Computed values

Within r²SCAN, HfTa₆Mo₂ [C2/m] is found to have an elastic modulus c46 of -11.4 GPa. Within r2SCAN+rVV10, Sr8Bi5Se [I-4] is found to have an elastic modulus c16 of -3.8 GPa. BiZrSi2O8 [I-4m2] was studied in r²SCAN, where its elastic modulus c11 equals 336 GPa, its elastic modulus c12 equals 55.7 GPa, its elastic modulus c13 equals 128 GPa, its elastic modulus c33 equals 410 GPa, its elastic modulus c44 equals 85.8 GPa and its elastic modulus c66 equals 32.7 GPa. Within r²SCAN, Ag2TeO5 [Cc] is found to have an elastic modulus c46 of 13.7 GPa. Ca₂LaZn₄ [Immm] was studied in r²SCAN, where its elastic modulus c11 equals 42.7 GPa, its elastic modulus c12 equals 34.9 GPa, its elastic modulus c13 equals 30.6 GPa, its elastic modulus c22 equals 82.6 GPa, its elastic modulus c23 equals 30.9 GPa and its elastic modulus c33 equals 62.8 GPa. Within r²SCAN, Sr₄IrZn₃ [Pmm2] is found to have an elastic modulus c11 of 64.7 GPa, an elastic modulus c12 of 15.7 GPa, an elastic modulus c13 of 24.2 GPa, an elastic modulus c22 of 49.0 GPa, an elastic modulus c23 of 27.0 GPa and an elastic modulus c33 of 35.5 GPa. Within r²SCAN, CsCl-type TiTc is found to have an elastic modulus c11 of 366 GPa, an elastic modulus c12 of 142 GPa and an elastic modulus c44 of 54.1 GPa. AgSbSO2F6 [P21/c] was studied in r²SCAN, where its elastic modulus c46 equals 0.7 GPa. CaPt₄In₆ [I4̄2m] was studied in r²SCAN, where its elastic modulus c11 equals 174 GPa, its elastic modulus c12 equals 60.3 GPa, its elastic modulus c13 equals 72.9 GPa, its elastic modulus c33 equals 182 GPa, its elastic modulus c44 equals 44.3 GPa and its elastic modulus c66 equals 32.0 GPa. Within r²SCAN, SmCuSi [P63/mmc] is found to have an elastic modulus c11 of 199 GPa, an elastic modulus c12 of 48.4 GPa, an elastic modulus c13 of 75.7 GPa, an elastic modulus c33 of 106 GPa and an elastic modulus c44 of 57.6 GPa. Within r²SCAN, Sr₂PdPt₃ [R3̄m] is found to have an elastic modulus c11 of 201 GPa, an elastic modulus c12 of 91.3 GPa, an elastic modulus c13 of 80.1 GPa, an elastic modulus c33 of 181 GPa, an elastic modulus c44 of 42.4 GPa and an elastic modulus c14 of 6.8 GPa. Within r2SCAN+U, MgCoF4 [I41md] is found to have an elastic modulus c11 of 214 GPa, an elastic modulus c12 of 22.6 GPa, an elastic modulus c13 of 79.7 GPa, an elastic modulus c33 of 203 GPa, an elastic modulus c44 of 46.6 GPa and an elastic modulus c66 of 13.9 GPa. Within r2SCAN+U, RbVF₄·2H₂O [C2/c] is found to have an elastic modulus c11 of 53.6 GPa, an elastic modulus c12 of 20.5 GPa, an elastic modulus c13 of 24.7 GPa, an elastic modulus c22 of 32.8 GPa, an elastic modulus c23 of 12.0 GPa and an elastic modulus c33 of 39.6 GPa. Within r²SCAN, RbCr₃S₅ [C2/m] is found to have an elastic modulus c44 of 49.6 GPa, an elastic modulus c55 of 39.1 GPa, an elastic modulus c66 of 33.5 GPa, an elastic modulus c15 of 0.0 GPa, an elastic modulus c25 of 3.6 GPa and an elastic modulus c35 of 0.1 GPa. MnSeO₄·5H₂O [P1̄] was studied in r2SCAN+U+rVV10, where its elastic modulus c45 equals -1.3 GPa, its elastic modulus c46 equals -1.8 GPa and its elastic modulus c56 equals -0.3 GPa. Ni2V3W(PO4)6 [P1] was studied in r2SCAN+U, where its elastic modulus c24 equals -1.2 GPa, its elastic modulus c25 equals 2.1 GPa, its elastic modulus c26 equals -18.6 GPa, its elastic modulus c34 equals -14.0 GPa, its elastic modulus c35 equals -20.8 GPa and its elastic modulus c36 equals -4.3 GPa. C28H32N2Si2 [P-1] was studied in r2SCAN+rVV10, where its elastic modulus c45 equals -3.9 GPa, its elastic modulus c46 equals 5.5 GPa and its elastic modulus c56 equals -3.4 GPa. Cr₂OSe [P2₁/m] was studied in r²SCAN, where its elastic modulus c44 equals 8.8 GPa, its elastic modulus c55 equals 45.9 GPa, its elastic modulus c66 equals 9.9 GPa, its elastic modulus c15 equals -10.4 GPa, its elastic modulus c25 equals -20.2 GPa and its elastic modulus c35 equals -25.7 GPa. CaLaCoNbO6 [Pc] was studied in r2SCAN+U, where its elastic modulus c44 equals 88.1 GPa, its elastic modulus c55 equals 72.5 GPa, its elastic modulus c66 equals 56.0 GPa, its elastic modulus c15 equals 1.5 GPa, its elastic modulus c25 equals -3.6 GPa and its elastic modulus c35 equals 3.0 GPa. Sm₂ZrS₅ [Pnma] was studied in r²SCAN, where its elastic modulus c11 equals 122 GPa, its elastic modulus c12 equals 70.1 GPa, its elastic modulus c13 equals 48.8 GPa, its elastic modulus c22 equals 171 GPa, its elastic modulus c23 equals 63.3 GPa and its elastic modulus c33 equals 147 GPa. C₇H₄N₂O₂Se [P2₁] was studied in r2SCAN+rVV10, where its elastic modulus c11 equals 15.9 GPa, its elastic modulus c12 equals 13.6 GPa, its elastic modulus c13 equals 10.6 GPa, its elastic modulus c22 equals 30.2 GPa, its elastic modulus c23 equals 8.5 GPa and its elastic modulus c33 equals 32.3 GPa. Cs₂Mg(SeO₄)₂·6H₂O Tutton's salt was studied in r²SCAN, where its elastic modulus c46 equals -0.1 GPa. Within r2SCAN+rVV10, C10H8CdN6Se2 [P21/c] is found to have an elastic modulus c11 of 20.7 GPa, an elastic modulus c12 of 5.0 GPa, an elastic modulus c13 of 9.6 GPa, an elastic modulus c22 of 35.8 GPa, an elastic modulus c23 of 10.0 GPa and an elastic modulus c33 of 21.0 GPa. La6CSe3S2 [C2/m] was studied in r2SCAN+rVV10, where its elastic modulus c46 equals 25.6 GPa. Ag2Hg7P8I6 [C2/m] was studied in r2SCAN+rVV10, where its elastic modulus c11 equals 77.2 GPa, its elastic modulus c12 equals 29.5 GPa, its elastic modulus c13 equals 41.9 GPa, its elastic modulus c22 equals 92.8 GPa, its elastic modulus c23 equals 51.0 GPa and its elastic modulus c33 equals 77.0 GPa. La4RuSn2 [C2/m] was studied in r²SCAN, where its elastic modulus c11 equals 70.9 GPa, its elastic modulus c12 equals 34.1 GPa, its elastic modulus c13 equals 32.5 GPa, its elastic modulus c22 equals 92.1 GPa, its elastic modulus c23 equals 50.4 GPa and its elastic modulus c33 equals 92.9 GPa. AgGa5Te8 [C2] was studied in r2SCAN+rVV10, where its elastic modulus c44 equals 26.7 GPa, its elastic modulus c55 equals 13.1 GPa, its elastic modulus c66 equals 27.8 GPa, its elastic modulus c15 equals 0.3 GPa, its elastic modulus c25 equals 0.1 GPa and its elastic modulus c35 equals -0.3 GPa. Within r²SCAN, Sc6NbIn5 [Cmmm] is found to have an elastic modulus c44 of 65.1 GPa, an elastic modulus c55 of 65.7 GPa and an elastic modulus c66 of 14.6 GPa. La₆GaSn₂ [P6̄2m] was studied in r²SCAN, where its elastic modulus c11 equals 68.3 GPa, its elastic modulus c12 equals 31.6 GPa, its elastic modulus c13 equals 34.6 GPa, its elastic modulus c33 equals 66.8 GPa and its elastic modulus c44 equals 23.2 GPa. Within r²SCAN, MnGa₂Se₂S₂ [C2] is found to have an elastic modulus c44 of 34.2 GPa, an elastic modulus c55 of 16.1 GPa, an elastic modulus c66 of 33.5 GPa, an elastic modulus c15 of -2.2 GPa, an elastic modulus c25 of -0.2 GPa and an elastic modulus c35 of 2.4 GPa. AgGa(IO₃)₄ [P1̄] was studied in r2SCAN+rVV10, where its elastic modulus c44 equals 30.3 GPa, its elastic modulus c55 equals 31.3 GPa, its elastic modulus c66 equals 20.0 GPa, its elastic modulus c14 equals -1.5 GPa, its elastic modulus c15 equals -0.9 GPa and its elastic modulus c16 equals -0.1 GPa. Zn2Mn(PO4)2 [P-1] was studied in r2SCAN+U, where its elastic modulus c44 equals 47.3 GPa, its elastic modulus c55 equals 36.5 GPa, its elastic modulus c66 equals 61.8 GPa, its elastic modulus c14 equals -12.8 GPa, its elastic modulus c15 equals 29.2 GPa and its elastic modulus c16 equals 5.3 GPa.